First-principles data

Task: estimate the PBEsol on HSE06 geometries result for Li on Zn's site next to Na on Zn's site in wurtzite ZnO in P63mc (charge -1, spin 1/2, about C1 symmetry, nucleus: Zn with 4 O at 1.95 to 1.99 Å, 1.99 Å from the atom with the most spin).
Answer: quadrupole coupling constant of ⁶⁷Zn 8.89 MHz and spin-up minus spin-down electron count in the atom's Voronoi cell 0.014 electrons